crystal	case	functional	remark	result
V at an Ru site in a-Ru70Ta30	mean over sites	PBEsol on r2SCAN geometries	not checked against measurements; a learned potential made the glass	energy of substitution with V and Ru chemical potentials taken from the bulk elements -0.34 eV
amorphous In-Zn-O with In:Zn = 1:1	Zn atom (bonded to 4 O; 3.65 Å from the defect) (the higher in coupling of 2 such) at an O vacancy (charge 0; the missing O was bonded to 1 In and 2 Zn; nearest metals Zn at 1.4 Å, Zn at 1.7 Å, In at 1.9 Å, Zn at 3.4 Å and Zn at 3.5 Å)	LAK on r2SCAN geometries	such values missed their lab check; a learned potential made the glass	⁶⁷Zn NQCC (C_Q) 25.7 MHz
hydroxylated (0001) surface of wurtzite ZnO with 5.6 bridging OH groups per nm²	surface O atom (bonded to H and Zn, and to Sn of the adsorbate; accepting an H bond from O, donating an H bond to O; 0.7 Å above the adsorbate-free surface's top heavy atom) beside the adsorbed product of the step O-Sn(iPr)(NMe2)2* + H2O → O-Sn(iPr)(NMe2)(OH)* + HNMe2 (earlier: Sn(iPr)(NMe2)3 binds at O-H and loses NMe2 as HNMe2), coverage 0.92 per nm²	r2SCAN+rVV10	the slab has an unscreened polarization field; the product may have lower forms	oxygen–hydrogen bond length 0.97 Å; oxygen–zinc bond length 2.02 Å; surface–adsorbate O–Sn bond length 2.20 Å; H···O distance of the donated hydrogen bond 2.19 Å; H···A contact length of the accepted hydrogen bond (D = O) 2.28 Å
interstitial C atom close to the interface between Al2O3 and 4H-SiC(0001)	4.0 Å into the amorphous Al2O3 from interface 2, the C face, (000-1), of 4H-SiC against Al2O3, bonded to 1 Al + 2 O at charge +2, bonded to 5 Al at charge -4	HISS	one site in one model; includes a wider rearrangement of the stack; not converged with the cell's size; the same calculation in HSE06 missed its lab check	(+2/0) charge transition level above the VBM of 4H-SiC 1.18 eV